When unstrained CoB (Pnma) is measured, the band gap is 0 eV (a metal, no gap). optB88-vdW gives CoB [Pnma] (+4.5% shear strain between [100] and [010]) a computed band gap of 0.00 eV.
LDA predicts that Zr$_2$SiGe$_3$ [C2] (on the lattice of Ti2SiGe3) has a computed band gap of 0.00 eV.